vanadium rhenium silicide VReSi4 [C2/m], (100) slab, 19.1 Å thin film by DFT-PBE -> density of states N(E) averaged over approximately E_F ± 0.2 eV 0.361 states/eV per atom
rock salt ZrC(001) surface [Fm-3m], 18.8 Å thin film by optB88-vdW -> density of states N(E) averaged over approximately E_F ± 0.2 eV 0.137 states/eV per atom
Nb by LDA (VWN) -> density of states N(E) averaged over approximately E_F ± 0.2 eV 1.471 states/eV per atom, ⟨v_F⟩ 5.764 10⁵ m/s
PdPtSi2 [Pmn21], (100) surface, 3.6 Å film by DFT-PBE -> density of states N(E) averaged over approximately E_F ± 0.2 eV 0.630 states/eV per atom